Simulation summary

Compound  Space group  System  Theory  Remark  Result
MoReTe4  P-6m2  at 8 GPa  DFT (PBE)  -  density of states within about 0.2 eV of the Fermi energy 0.569 states/eV per atom
orthorhombic TiPtSi  Pnma, #62  under biaxial strain of -2.4% in the (100) plane  r2SCAN meta-GGA  -  largest Ti–ligand distance in the first coordination shell 3.438 Å; out-of-plane strain ε_⊥ for the (100) orientation 2.329 %
cubic Sr2HfTiO6  Fm-3m, #225  -1.2% uniaxial deformation along [001]  SevenNet-0+D3(BJ) (machine-learned potential)  -  energy relative to the unstrained structure 1.711 meV per atom; σ (uniaxial, tension positive) -3.604 GPa
hcp Al  P63/mmc  +0.5% biaxial strain in the (0001) plane  DFT (PBEsol)  without LO-TO splitting  maximum zone-center phonon frequency (no LO-TO splitting) 309 cm^-1